1. Lu2Cu2O5 [Pna21]: r2SCAN and HSE06 static relative permittivity 12.1
2. AgScCr2O8·2H2O [P-1]: r²SCAN static relative permittivity 11.3
3. RbFeS2 [Immm]: r2SCAN+rVV10 and HSE06 (remark: has imaginary modes) static relative permittivity 8.0
4. P2TeO7 [P-1]: r²SCAN static relative permittivity 10.9
5. double perovskite Sr2CaTeO6: r²SCAN static relative permittivity 13.0
6. La2(SeO4)3 [R-3c]: r²SCAN static relative permittivity 6.6
7. Ca2MnO4 [Cmce]: r2SCAN+U and HSE06 static relative permittivity 21.6
8. Ba2Ca2BiAsO [I4mm]: r2SCAN and r2SCAN+rVV10 static relative permittivity 20.6
9. γ-SeO2: r2SCAN and r2SCAN+rVV10 static relative permittivity 10.2
10. Ba2ZnBiP [P21/m]: r2SCAN and r2SCAN+rVV10 static relative permittivity 19.1
11. Mo2Te3Se [P3m1]: r2SCAN and r2SCAN+rVV10 static relative permittivity 16.1
12. CaFeOSe [Cmc2_1]: r2SCAN and HSE06 static relative permittivity 10.0